Relaxed structures from a DFT study of C on Al's site next to Cl on O's site in Al2O3 (R-3c)

They can include metastable forms and reference structures, such as a clean host or a free molecule. Learned potentials proposed many of the starting structures, and made any amorphous part.

A periodic cell (Al75CClO113, charge +2), relaxed in HSE06:
190
Lattice="4.7529 10.9763 -4.3267 7.1293 -9.6043 -4.3267 -11.8822 -1.372 -4.3267" pbc="T T T"
O -0.734 -1.496 -11.913
O 1.659 0.09 -11.882
O -0.901 1.374 -11.95
Al -0.016 -0.006 -11.102
Al -0.015 -2.761 -10.58
Al -2.4 1.4 -10.596
Al 2.359 1.375 -10.452
O 3.113 -2.887 -9.757
O 0.702 -1.259 -9.762
O -1.522 -0.017 -9.785
O 3.31 -0.03 -9.764
O 0.649 1.277 -9.791
O 5.509 1.252 -9.785
O -1.66 2.872 -9.751
O 0.907 4.155 -9.788
O -1.652 -5.378 -9.73
O -3.842 -4.104 -9.741
O 0.92 -4.124 -9.728
O -1.658 -2.864 -9.739
O -4.045 -1.259 -9.733
O 5.474 -1.269 -9.734
O -4.026 1.262 -9.733
O 3.092 2.861 -9.725
O -3.851 4.117 -9.734
O -1.669 5.398 -9.749
Al 2.387 -1.442 -9.005
Al -4.763 -5.457 -8.887
Al -0.007 -5.489 -8.883
Al -2.423 -1.407 -8.9
Al 7.129 -1.365 -8.9
Al -4.775 2.738 -8.904
Al 4.765 2.705 -8.905
Al 0 2.812 -8.919
Al -2.373 6.868 -8.893
Al -0.215 0.039 -8.524
Al -4.775 -8.171 -8.381
Al -2.38 -4.12 -8.412
Al 2.375 -4.144 -8.414
Al -4.731 0.017 -8.418
Al 4.763 0.015 -8.389
Al 9.498 -0.007 -8.417
Al -2.408 4.13 -8.418
Al 2.364 4.093 -8.377
Al -4.784 8.184 -8.384
O -3.127 -8.34 -7.55
O -0.742 -6.772 -7.594
O -5.504 -6.714 -7.578
O -3.303 -5.476 -7.585
O 1.453 -5.501 -7.57
O -5.485 -4.201 -7.575
O -0.729 -4.237 -7.574
O 4.014 -4.221 -7.567
O -3.101 -2.631 -7.577
O 1.64 -2.618 -7.591
O 6.398 -2.625 -7.567
O -0.933 -1.37 -7.591
O 8.584 -1.371 -7.576
O -3.092 -0.106 -7.567
O 6.426 -0.121 -7.576
Cl 1.712 0.209 -7.584
O -5.461 1.483 -7.561
O -0.776 1.512 -7.587
O 4.196 1.499 -7.623
O 8.788 1.491 -7.585
O -3.311 2.756 -7.569
O 6.279 2.766 -7.57
O 1.321 2.884 -7.626
O -5.504 3.987 -7.57
O 4.016 3.985 -7.551
O 8.798 4.018 -7.584
O -0.8 4.069 -7.575
O -7.871 5.581 -7.572
O -3.127 5.619 -7.585
O 1.643 5.621 -7.577
O -5.688 6.833 -7.561
O -0.932 6.879 -7.576
O -3.117 8.147 -7.603
O -0.908 -9.583 -7.547
O -5.661 -1.351 -7.55
O 3.821 -1.379 -7.54
Al 2.397 -6.861 -6.724
Al -7.138 -6.841 -6.727
Al -2.386 -6.838 -6.708
Al -0.021 -2.751 -6.746
Al -4.729 -2.739 -6.726
Al 4.768 -2.748 -6.733
Al 9.491 -2.726 -6.734
Al -7.067 1.415 -6.724
Al -2.376 1.397 -6.725
Al 7.142 1.371 -6.746
Al -4.762 5.463 -6.737
Al -0.006 5.509 -6.748
Al 4.746 5.451 -6.73
Al -2.35 9.604 -6.721
Al 4.776 2.675 -6.361
Al 0.024 2.817 -6.362
Al 2.399 -9.603 -6.252
Al -4.767 -5.464 -6.254
Al 4.744 -5.471 -6.254
Al 2.387 -1.486 -6.257
Al 7.11 -1.361 -6.256
Al -4.735 2.743 -6.252
Al 2.374 6.84 -6.254
Al -2.367 6.854 -6.262
Al 0.006 -5.499 -6.238
Al -7.056 -1.356 -6.212
Al -2.359 -1.352 -6.247
Al -9.547 2.802 -6.221
Al 7.111 6.838 -6.245
O -8.804 -1.347 -5.49
O -8.689 1.281 -5.491
O 3.128 -8.115 -5.422
O 0.926 -6.871 -5.411
O 5.702 -6.869 -5.42
O -1.64 -5.601 -5.41
O 3.111 -5.598 -5.408
O 7.835 -5.597 -5.38
O -8.783 -3.978 -5.413
O -4.026 -3.989 -5.414
O 0.738 -3.997 -5.418
O 5.474 -3.986 -5.408
O -6.205 -2.735 -5.405
O -1.439 -2.738 -5.412
O 3.296 -2.744 -5.381
O -4.008 -1.474 -5.414
O 0.767 -1.464 -5.399
O 5.444 -1.444 -5.399
O -6.384 0.136 -5.371
O -1.582 0.119 -5.402
O -3.801 1.377 -5.407
C 2.393 1.389 -5.379
O 5.662 1.38 -5.38
O 3.025 2.5 -5.407
O -6.424 2.621 -5.407
O -1.592 2.631 -5.409
O -4.024 4.216 -5.407
O 0.726 4.22 -5.385
O 5.443 4.179 -5.408
O 3.271 5.442 -5.396
O -1.458 5.495 -5.406
O 0.722 6.748 -5.409
O 5.467 6.722 -5.404
O 3.103 8.329 -5.416
O 0.933 9.602 -5.416
O 3.04 0.277 -5.333
O 1.107 1.397 -5.338
Al 4.757 -8.236 -4.575
Al -2.378 -4.128 -4.57
Al 2.374 -4.136 -4.55
Al -4.714 0.002 -4.557
Al -2.363 4.11 -4.579
Al 4.732 8.198 -4.562
Al 0.036 -0.035 -4.496
Al 4.786 0.048 -4.493
Al 2.326 4.117 -4.506
Al -9.5 0.006 -4.331
Al 2.39 -6.862 -4.09
Al -0.009 -2.781 -4.087
Al -4.74 -2.739 -4.085
Al 4.752 -2.728 -4.08
Al -2.343 1.371 -4.092
Al -0.017 5.51 -4.1
Al 4.731 5.464 -4.095
Al -7.068 1.366 -4.043
O -3.095 -2.857 -3.254
O -5.462 -1.258 -3.257
O 4.014 -1.227 -3.251
O -3.266 -0.002 -3.252
O 1.648 -5.385 -3.244
O -0.919 -4.138 -3.241
O 3.82 -4.1 -3.239
O 1.634 -2.877 -3.241
O -0.709 -1.28 -3.234
O 1.468 -0.038 -3.168
O -5.438 1.268 -3.246
O -0.683 1.253 -3.249
O 4.054 1.288 -3.162
O -3.079 2.858 -3.248
O 1.619 2.867 -3.173
O -0.931 4.143 -3.242
O 3.803 4.086 -3.249
O 1.628 5.377 -3.227
Al 2.377 1.373 -2.486
Al 2.382 -1.451 -2.402
Al -2.382 -1.393 -2.408
Al -0.064 2.785 -2.408
Al -0.023 -0.068 -1.892
O 0.867 1.439 -1.168
O -1.641 -0.118 -1.084
O 0.932 -1.398 -1.049

A periodic cell (Al75CClO113, charge +1, net moment 1 μB), relaxed in HSE06:
190
Lattice="4.7529 10.9763 -4.3267 7.1293 -9.6043 -4.3267 -11.8822 -1.372 -4.3267" pbc="T T T"
O -0.731 -1.454 -11.924
O 1.635 0.099 -11.898
O -0.922 1.382 -11.908
Al -0.004 0.035 -11.062
Al -0.067 -2.643 -10.628
Al -2.375 1.389 -10.589
Al 2.375 1.36 -10.549
O -1.723 -2.762 -9.783
O -3.847 -4.115 -9.745
O 3.03 -2.905 -9.748
O 5.469 -1.279 -9.726
O -4.044 -1.249 -9.736
O 0.714 -1.242 -9.741
O -1.455 0.03 -9.741
O 3.288 -0.028 -9.721
O 5.47 1.244 -9.726
O -4.02 1.262 -9.749
O 0.727 1.263 -9.731
O 3.074 2.82 -9.666
O -1.627 2.867 -9.748
O -3.819 4.117 -9.749
O 0.921 4.128 -9.733
O -1.641 5.385 -9.744
O -1.517 -5.158 -9.631
O 0.597 -4.036 -9.578
C -0.369 -4.742 -8.952
Al -4.75 2.745 -8.954
Al -4.777 -5.502 -8.892
Al 2.359 -1.394 -8.892
Al 7.124 -1.368 -8.9
Al -2.389 -1.313 -8.904
Al 0.017 2.748 -8.891
Al 4.748 2.733 -8.88
Al -2.37 6.863 -8.895
Al -2.33 4.118 -8.452
Al -4.744 -8.231 -8.409
Al -2.548 -4.039 -8.41
Al -4.759 0 -8.423
Al 0.008 0.004 -8.418
Al 4.737 -0.007 -8.403
Al 9.495 0.022 -8.438
Al 2.388 4.117 -8.402
Al -4.76 8.226 -8.408
Al 2.365 -4.177 -8.337
O -0.777 -4.178 -7.734
O -3.114 -8.359 -7.555
O -5.478 -6.743 -7.582
O -3.309 -5.473 -7.576
O -5.485 -4.217 -7.575
O 4.045 -4.232 -7.573
O -3.147 -2.591 -7.563
O 1.639 -2.641 -7.575
O 6.408 -2.632 -7.565
O -5.69 -1.36 -7.565
O -0.926 -1.368 -7.58
O 3.826 -1.393 -7.576
O 8.565 -1.345 -7.592
O -3.101 -0.1 -7.581
O 1.648 -0.121 -7.57
O 6.39 -0.111 -7.571
O -5.456 1.496 -7.592
O -0.703 1.484 -7.573
O 4.026 1.473 -7.554
O 8.779 1.487 -7.578
O -3.228 2.732 -7.615
O 6.208 2.738 -7.556
O 1.456 2.751 -7.553
O -5.437 4.036 -7.597
O -0.711 4.011 -7.57
O 4.026 4.002 -7.555
O 8.784 4.002 -7.567
O -7.868 5.62 -7.577
O -3.061 5.593 -7.592
O 1.654 5.602 -7.565
O -0.914 6.866 -7.566
O -3.116 8.096 -7.556
O -0.951 -9.662 -7.539
O -5.69 6.842 -7.54
O -0.769 -6.859 -7.398
O 1.552 -5.461 -7.409
Al -7.127 -6.854 -6.75
Al 9.49 -2.664 -6.765
Al -7.128 1.291 -6.779
Al -4.672 5.499 -6.803
Al -2.394 -6.866 -6.696
Al 2.407 -6.869 -6.701
Al 4.755 -2.751 -6.728
Al -4.785 -2.728 -6.71
Al 0.019 -2.702 -6.705
Al -2.316 1.343 -6.735
Al 2.375 1.367 -6.733
Al 7.13 1.374 -6.737
Al 0.007 5.496 -6.726
Al 4.752 5.489 -6.737
Al -2.378 9.573 -6.709
Al -4.541 2.749 -6.369
Al 0.043 -5.591 -6.319
Al 7.103 -1.353 -6.258
Al -9.49 2.696 -6.267
Al 2.378 6.863 -6.255
Al 7.133 6.861 -6.265
Al 2.368 -9.608 -6.247
Al -4.752 -5.476 -6.25
Al 4.759 -5.489 -6.241
Al -7.144 -1.384 -6.237
Al -2.391 -1.369 -6.249
Al 2.387 -1.374 -6.25
Al 4.751 2.739 -6.248
Al 0.016 2.757 -6.244
Al -2.374 6.85 -6.241
O -1.46 -2.757 -5.45
O 3.12 -8.132 -5.408
O 0.946 -6.892 -5.364
O 5.694 -6.853 -5.41
O -1.639 -5.584 -5.416
O 3.148 -5.616 -5.358
O 7.896 -5.585 -5.399
O -8.785 -4.011 -5.396
O -4.029 -3.994 -5.409
O 0.691 -4.01 -5.435
O 5.481 -4.002 -5.409
O 3.292 -2.755 -5.413
O -6.216 -2.741 -5.402
O -8.787 -1.491 -5.4
O -4.037 -1.471 -5.404
O 0.733 -1.484 -5.409
O 5.471 -1.484 -5.408
O -6.419 0.119 -5.409
O -1.636 0.105 -5.417
O 3.101 0.106 -5.409
O -8.593 1.366 -5.384
O -3.799 1.37 -5.427
O 0.922 1.371 -5.404
O 5.667 1.375 -5.397
O -1.639 2.639 -5.413
O 3.107 2.629 -5.398
O 0.74 4.239 -5.386
O 5.476 4.232 -5.404
O -4.018 4.266 -5.437
O -1.448 5.492 -5.404
O 3.301 5.494 -5.396
O 0.738 6.748 -5.395
O 5.482 6.751 -5.409
O 3.098 8.35 -5.415
O 0.914 9.604 -5.419
Cl -6.389 2.866 -5.321
Al 4.76 -8.226 -4.573
Al -2.372 -4.125 -4.576
Al 2.36 -4.133 -4.589
Al -9.528 -0.015 -4.555
Al -4.769 0.015 -4.566
Al 0.003 -0.006 -4.565
Al 4.747 -0.006 -4.567
Al -2.358 4.126 -4.556
Al 2.391 4.114 -4.574
Al 4.743 8.231 -4.595
Al 2.377 -6.867 -4.076
Al -0.001 -2.759 -4.088
Al -4.748 -2.738 -4.077
Al 4.741 -2.746 -4.084
Al -2.37 1.371 -4.088
Al 2.361 1.363 -4.098
Al 0.02 5.493 -4.07
Al 4.762 5.499 -4.089
Al -7.211 1.34 -3.921
O -3.099 -2.855 -3.253
O 1.645 -2.861 -3.253
O -0.73 -1.268 -3.257
O -3.3 0.002 -3.258
O 4.004 1.237 -3.253
O 1.647 -5.375 -3.243
O -0.923 -4.114 -3.242
O 3.831 -4.11 -3.242
O -5.493 -1.267 -3.24
O 4.019 -1.266 -3.239
O 1.452 -0.005 -3.243
O -5.485 1.241 -3.221
O -0.724 1.257 -3.25
O -3.086 2.856 -3.25
O 1.655 2.857 -3.243
O -0.901 4.121 -3.238
O 3.84 4.111 -3.227
O 1.69 5.389 -3.185
Al -2.381 -1.368 -2.42
Al 2.37 -1.38 -2.405
Al 0.001 2.738 -2.404
Al -0.002 -0.003 -1.927
O 0.919 -1.379 -1.083
O -1.651 -0.108 -1.095
O 0.726 1.484 -1.086

A periodic cell (Al75CClO113), relaxed in HSE06:
190
Lattice="4.7529 10.9763 -4.3267 7.1293 -9.6043 -4.3267 -11.8822 -1.372 -4.3267" pbc="T T T"
O -0.714 -1.481 -11.898
O 1.671 0.12 -11.903
O -0.91 1.377 -11.894
Al 0.009 0.007 -11.051
Al -0.008 -2.751 -10.571
Al -2.379 1.366 -10.577
Al 2.387 1.387 -10.535
O -3.981 -1.251 -9.791
O 5.493 -1.258 -9.766
O 3.296 -0.005 -9.765
O 5.471 1.273 -9.754
O -1.657 -5.372 -9.732
O -3.837 -4.105 -9.727
O 0.911 -4.127 -9.73
O -1.646 -2.856 -9.737
O 3.088 -2.901 -9.697
O 0.734 -1.263 -9.746
O -1.444 0.002 -9.737
O -4.02 1.265 -9.738
O 0.73 1.265 -9.734
O -1.649 2.845 -9.729
O 3.088 2.885 -9.722
O -3.842 4.094 -9.734
O 0.903 4.138 -9.728
O -1.668 5.36 -9.722
Al -4.758 -5.473 -8.885
Al -0.007 -5.465 -8.894
Al -2.371 -1.368 -8.906
Al 2.38 -1.373 -8.893
Al 7.129 -1.371 -8.891
Al -4.773 2.732 -8.898
Al 0.003 2.746 -8.89
Al 4.75 2.748 -8.892
Al -2.466 6.714 -8.804
Al -4.749 -0.01 -8.457
Al 4.752 0.002 -8.48
Al -4.764 -8.216 -8.403
Al -2.373 -4.112 -8.416
Al 2.376 -4.119 -8.388
Al 0.005 -0.001 -8.411
Al 9.511 0.002 -8.39
Al -2.384 4.047 -8.403
Al 2.371 4.121 -8.401
Al -4.825 8.156 -8.35
O -5.567 -1.406 -7.709
O -3.128 -8.316 -7.555
O -5.489 -6.736 -7.563
O -0.754 -6.697 -7.552
O -3.312 -5.465 -7.559
O 1.452 -5.497 -7.567
O -0.724 -4.214 -7.572
O 4.034 -4.24 -7.57
O -3.077 -2.634 -7.573
O 1.642 -2.632 -7.573
O 6.399 -2.633 -7.583
O -0.911 -1.371 -7.571
O 3.832 -1.372 -7.605
O 8.586 -1.375 -7.578
O -3.095 -0.118 -7.571
O 1.646 -0.112 -7.585
O 6.402 -0.11 -7.604
O -5.5 1.491 -7.588
O -0.729 1.479 -7.568
O 4.025 1.486 -7.603
O 8.787 1.493 -7.576
O -3.31 2.708 -7.557
O 1.445 2.741 -7.58
O 6.211 2.748 -7.582
O -5.5 3.988 -7.565
O -0.735 3.993 -7.567
O 4.024 4.012 -7.587
O 8.787 4.002 -7.572
O -7.877 5.603 -7.576
O 1.631 5.611 -7.581
O -0.95 6.846 -7.562
O -0.949 -9.474 -7.529
O -5.5 -4.21 -7.539
O -3.116 5.504 -7.538
O -5.709 6.807 -7.548
O -3.237 7.95 -7.451
Al -7.239 1.419 -6.917
Al -2.381 9.588 -6.941
Al -4.749 -2.683 -6.824
Al -7.14 -6.864 -6.73
Al 2.391 -6.859 -6.718
Al -2.408 -6.834 -6.706
Al 0.013 -2.738 -6.728
Al 4.752 -2.727 -6.735
Al 9.49 -2.735 -6.733
Al -2.37 1.352 -6.724
Al 2.393 1.361 -6.742
Al 7.116 1.365 -6.742
Al -4.765 5.443 -6.698
Al -0.012 5.478 -6.723
Al 4.743 5.476 -6.741
Al -2.357 -1.382 -6.261
Al 0.007 2.735 -6.253
Al 4.747 2.72 -6.251
Al -9.532 2.766 -6.255
Al 7.117 6.837 -6.262
Al 2.375 6.861 -6.251
Al 2.374 -9.612 -6.165
Al -4.784 -5.467 -6.245
Al -0.004 -5.476 -6.239
Al 4.766 -5.485 -6.243
Al 2.399 -1.365 -6.246
Al 7.107 -1.358 -6.245
Al -4.767 2.71 -6.244
Al -2.392 6.847 -6.179
Cl -6.357 -0.127 -5.559
O 3.288 -2.784 -5.461
O 3.069 2.671 -5.471
O 3.117 -8.122 -5.396
O 0.92 -6.861 -5.418
O 5.692 -6.869 -5.405
O -1.667 -5.578 -5.408
O 3.11 -5.612 -5.408
O 7.854 -5.592 -5.397
O -8.806 -4.059 -5.381
O -4.105 -3.963 -5.394
O 0.729 -4.008 -5.405
O 5.489 -4.013 -5.402
O -1.451 -2.744 -5.405
O -4.009 -1.523 -5.384
O 0.74 -1.49 -5.401
O 5.472 -1.496 -5.434
O -1.635 0.101 -5.395
O 3.096 0.121 -5.436
O -8.587 1.385 -5.422
O -3.805 1.356 -5.386
O 0.912 1.365 -5.403
O 5.687 1.371 -5.434
O -6.421 2.609 -5.398
O -1.637 2.631 -5.398
O -4.042 4.191 -5.391
O 0.714 4.234 -5.417
O 5.463 4.226 -5.412
O -1.461 5.477 -5.395
O 3.285 5.499 -5.424
O 5.47 6.746 -5.411
O 0.722 6.751 -5.418
O 3.12 8.343 -5.408
O 0.958 9.61 -5.384
O -8.564 -1.586 -5.264
O -6.494 -2.705 -5.249
C -7.281 -1.702 -4.744
Al 4.772 -8.239 -4.561
Al -2.38 -4.105 -4.567
Al 2.385 -4.12 -4.574
Al 0.025 -0.019 -4.556
Al -2.386 4.112 -4.556
Al 2.359 4.127 -4.592
Al 4.747 8.227 -4.567
Al -9.504 0.067 -4.505
Al -4.504 -0.023 -4.414
Al 4.746 -0.003 -4.398
Al 2.382 -6.864 -4.08
Al 0.016 -2.754 -4.081
Al 4.745 -2.742 -4.113
Al -2.294 1.409 -4.073
Al 2.368 1.375 -4.124
Al -0.01 5.491 -4.08
Al 4.747 5.516 -4.108
Al -4.715 -2.781 -4.033
Al -7.138 1.488 -4.021
O 3.984 -1.334 -3.359
O 3.975 1.371 -3.395
O 3.827 -4.135 -3.253
O 1.644 2.878 -3.257
O 3.79 4.185 -3.275
O 1.643 -5.388 -3.246
O -0.92 -4.12 -3.25
O -3.075 -2.854 -3.229
O 1.653 -2.875 -3.241
O -5.331 -1.265 -3.179
O -0.691 -1.267 -3.228
O -3.186 0.033 -3.192
O 1.504 -0.006 -3.201
O -5.451 1.252 -3.24
O -0.677 1.259 -3.233
O -3.086 2.85 -3.233
O -0.916 4.11 -3.239
O 1.628 5.391 -3.243
Al -2.323 -1.371 -2.365
Al 2.489 -1.407 -2.448
Al 0.02 2.751 -2.398
Al 0.057 -0.005 -1.912
O 0.982 -1.36 -1.053
O -1.601 -0.114 -1.064
O 0.774 1.483 -1.07

A periodic cell (Al75CClO113, charge +2), relaxed in DD-r2SCAN (32.2% exact exchange):
190
Lattice="4.7188 10.8976 -4.2966 7.0782 -9.5354 -4.2966 -11.797 -1.3622 -4.2966" pbc="T T T"
O -0.895 1.362 -11.863
O -0.729 -1.487 -11.827
O 1.646 0.088 -11.796
Al -0.016 -0.007 -11.021
Al -0.015 -2.743 -10.503
Al -2.383 1.388 -10.52
Al 2.342 1.364 -10.378
O -1.639 -5.341 -9.658
O -3.815 -4.077 -9.669
O 0.913 -4.096 -9.657
O 3.091 -2.868 -9.686
O -1.646 -2.844 -9.668
O -4.016 -1.252 -9.662
O 0.698 -1.252 -9.69
O 5.435 -1.262 -9.662
O -1.512 -0.019 -9.713
O 3.286 -0.032 -9.693
O 5.469 1.242 -9.711
O -3.997 1.251 -9.661
O 0.644 1.267 -9.72
O -1.648 2.849 -9.68
O 3.071 2.837 -9.653
O -3.824 4.085 -9.663
O 0.9 4.123 -9.714
O -1.657 5.357 -9.677
Al 2.371 -1.434 -8.937
Al -0.001 2.789 -8.85
Al -0.006 -5.45 -8.817
Al -4.729 -5.421 -8.82
Al -2.406 -1.399 -8.834
Al 7.078 -1.357 -8.834
Al -4.74 2.717 -8.837
Al 4.729 2.685 -8.837
Al -2.356 6.816 -8.827
Al -0.215 0.037 -8.462
Al 2.358 -4.116 -8.352
Al -4.697 0.014 -8.357
Al 9.429 -0.008 -8.356
Al -2.39 4.098 -8.357
Al -4.74 -8.115 -8.321
Al -2.363 -4.092 -8.35
Al 4.729 0.012 -8.328
Al 2.348 4.062 -8.316
Al -4.749 8.125 -8.324
O 4.163 1.484 -7.563
O 1.314 2.863 -7.565
O -0.902 -9.516 -7.491
O -3.104 -8.282 -7.494
O -5.465 -6.669 -7.521
O -0.737 -6.725 -7.537
O 1.443 -5.463 -7.514
O -3.279 -5.439 -7.528
O -5.446 -4.172 -7.518
O -0.724 -4.207 -7.518
O 3.985 -4.192 -7.511
O -3.079 -2.615 -7.52
O 1.629 -2.601 -7.534
O 6.352 -2.608 -7.51
O -0.926 -1.362 -7.535
O 3.795 -1.371 -7.485
O 8.523 -1.363 -7.52
O -5.621 -1.344 -7.493
O -3.071 -0.106 -7.511
O 6.379 -0.12 -7.52
Cl 1.699 0.208 -7.527
O -5.422 1.47 -7.505
O -0.772 1.499 -7.531
O 8.724 1.478 -7.528
O -3.287 2.734 -7.512
O 6.232 2.745 -7.514
O -5.465 3.957 -7.513
O -0.794 4.037 -7.518
O 3.988 3.956 -7.495
O 8.734 3.988 -7.528
O -7.815 5.539 -7.515
O -3.105 5.576 -7.529
O 1.631 5.578 -7.52
O -5.646 6.783 -7.505
O -0.924 6.827 -7.519
O -3.094 8.087 -7.547
Al -7.087 -6.795 -6.676
Al -2.369 -6.791 -6.656
Al 2.379 -6.814 -6.673
Al -4.696 -2.721 -6.675
Al -0.02 -2.732 -6.694
Al 4.734 -2.731 -6.681
Al 9.423 -2.708 -6.682
Al -7.016 1.403 -6.674
Al -2.36 1.385 -6.674
Al 7.09 1.36 -6.694
Al -4.728 5.422 -6.686
Al 4.712 5.411 -6.678
Al -0.005 5.467 -6.696
Al -2.334 9.533 -6.67
Al 4.739 2.655 -6.311
Al 0.025 2.793 -6.311
Al 2.381 -9.536 -6.205
Al 0.006 -5.461 -6.192
Al -4.732 -5.427 -6.207
Al 4.71 -5.434 -6.206
Al 2.372 -1.474 -6.208
Al -7.006 -1.35 -6.167
Al 7.059 -1.353 -6.21
Al -2.342 -1.344 -6.2
Al -4.701 2.722 -6.205
Al -9.477 2.781 -6.175
Al -2.35 6.803 -6.216
Al 2.357 6.789 -6.207
Al 7.06 6.787 -6.198
O 3.105 -8.059 -5.38
O 0.918 -6.823 -5.37
O 5.66 -6.822 -5.379
O -1.628 -5.562 -5.369
O 3.089 -5.558 -5.367
O -8.72 -3.951 -5.372
O -3.997 -3.963 -5.373
O 0.733 -3.971 -5.377
O 5.435 -3.96 -5.367
O -6.162 -2.717 -5.364
O -1.429 -2.72 -5.371
O -3.979 -1.465 -5.372
O 0.762 -1.455 -5.357
O 5.405 -1.435 -5.358
O -8.742 -1.339 -5.447
O -1.57 0.117 -5.361
O -8.626 1.269 -5.449
O -3.775 1.365 -5.365
O 3.004 2.483 -5.365
O -6.378 2.601 -5.366
O -1.58 2.61 -5.366
O 5.404 4.148 -5.366
O -3.994 4.184 -5.365
O 3.247 5.401 -5.355
O -1.448 5.454 -5.365
O 0.718 6.699 -5.367
O 5.428 6.673 -5.363
O 3.081 8.267 -5.375
O 0.925 9.531 -5.375
O 7.78 -5.558 -5.34
O 3.273 -2.726 -5.339
O -6.339 0.132 -5.332
O 3.018 0.272 -5.291
O 1.097 1.388 -5.295
C 2.375 1.378 -5.338
O 5.621 1.369 -5.339
O 0.72 4.188 -5.344
Al 4.722 -8.178 -4.539
Al -2.361 -4.1 -4.533
Al 2.357 -4.108 -4.514
Al -4.681 0 -4.52
Al 0.037 -0.034 -4.461
Al 4.75 0.046 -4.459
Al -2.346 4.079 -4.543
Al 2.31 4.085 -4.471
Al 4.698 8.138 -4.526
Al -9.432 0.004 -4.297
Al 2.371 -6.814 -4.059
Al -0.009 -2.762 -4.056
Al -4.706 -2.722 -4.053
Al -2.327 1.36 -4.06
Al 4.698 5.424 -4.063
Al -0.016 5.469 -4.068
Al 4.718 -2.711 -4.048
Al -7.02 1.355 -4.013
O 1.635 -5.349 -3.218
O -0.912 -4.109 -3.215
O 3.794 -4.072 -3.212
O 1.622 -2.857 -3.215
O -3.074 -2.837 -3.228
O -5.424 -1.251 -3.23
O -0.705 -1.272 -3.207
O 3.984 -1.22 -3.224
O -3.242 -0.003 -3.226
O -0.68 1.244 -3.222
O -5.401 1.257 -3.22
O -3.058 2.835 -3.221
O -0.924 4.112 -3.216
O 3.777 4.055 -3.222
O 1.617 5.338 -3.201
O 1.458 -0.038 -3.143
O 4.023 1.278 -3.138
O 1.608 2.843 -3.148
Al 2.36 1.361 -2.462
Al -2.366 -1.384 -2.387
Al 2.363 -1.442 -2.382
Al -0.063 2.764 -2.387
Al -0.024 -0.067 -1.876
O 0.861 1.428 -1.155
O -1.63 -0.118 -1.072
O 0.924 -1.388 -1.039
